{"compound": "AgPt8Sn7S8 (silver platinum tin sulfide)", "space_group": "P1, No. 1", "method": "DFT-r2SCAN", "magnetization M [μB per atom]": 0.00}
{"compound": "FeSi4P4", "space_group": "P1, No. 1", "method": "DFT-r2SCAN", "magnetization M [μB per atom]": 0.00}
{"compound": "Sm3ErO6 (samarium erbium oxide)", "space_group": "R-3, No. 148", "method": "DFT-r2SCAN", "remark": "4f moments left out", "magnetization M [μB per atom]": 0.00}
{"compound": "Mg2In2S5 (magnesium indium sulfide)", "space_group": "P-3m1, No. 164", "method": "rev-vdW-DF2", "magnetization M [μB per atom]": 0.00}